First-principles data

## VPd14Sn [P4/mmm, no. 123]
DFT (r2SCAN) results
formation energy from the elements: -0.20 eV/atom

## Na3TeF [Pm-3m]
DFT (r2SCAN) results
formation energy from the elements: -1.86 eV/atom

## La3BiSe6 [Cmc21, no. 36]
r²SCAN+rVV10 results
formation energy from the elements: -1.82 eV/atom

## Na2Cr2VSe6 [C2/m, no. 12]
DFT (r2SCAN) results
formation energy from the elements: -1.01 eV/atom